Computed values

DFT-r2SCAN predicts that rhenium at the sigma-3 (110) CSL twist boundary of body-centred cubic Mo (solute coverage of one atom per 0.84 nm²) (remark: this method missed its lab check) has an E$_{seg}$ at the most favorable segregation site, relative to a substitutional site in bulk Mo (negative if bound) of -0.15 eV.